First-principles data

With GGA-PBEsol, we obtain for Rb2PdF6 (Fm-3m) (-1% biaxial strain in the (001) plane) a lowest zone-center optical phonon frequency (negative if imaginary) of 56.66 1/cm, an average high-frequency dielectric constant of 2.358, a zero-frequency electronic refractive index (directional average) of 1.536 and a Δn (ne − no) of 0.000.
With CHGNet 0.3.0+D3(BJ) (machine-learned potential), we obtain for Sb2Te3 (R-3m) a lowest zone-center optical phonon frequency (negative if imaginary) of 14.29 1/cm.
With GGA-PBEsol, we obtain for cubic gallium(III) antimonide ((001) plane strained biaxially by -1%) a lowest zone-center optical phonon frequency (negative if imaginary) of 226.3 1/cm.
Calculations on FeNi3S8 (R-3, No. 148) with PET-OMat-S (machine-learned potential) yield a lowest zone-center optical phonon frequency (negative if imaginary) of 138.7 1/cm.
With r²SCAN, we obtain for wurtzite boron nitride (uniaxial strain ε = +1.5% along [0001]) a lowest zone-center optical phonon frequency (negative if imaginary) of 484.2 1/cm and an average high-frequency dielectric constant of 4.489. Experimentally, unstrained BN (phase not stated) has an electronic permittivity of 4.5 (optical dielectric constant).
Calculations on AlCu (P4/mmm) with PET-OMat-S (machine-learned potential) yield a lowest zone-center optical phonon frequency (negative if imaginary) of 214.3 1/cm.
With r²SCAN, we obtain for lead zirconate titanate 50/50 (Pb2ZrTiO6) (Pmm2, No. 25) a lowest zone-center optical phonon frequency (negative if imaginary) of 32.28 1/cm.
With GGA-PBEsol, we obtain for K5AgSe3 (P-62m, No. 189) a lowest zone-center optical phonon frequency (negative if imaginary) of 25.58 1/cm.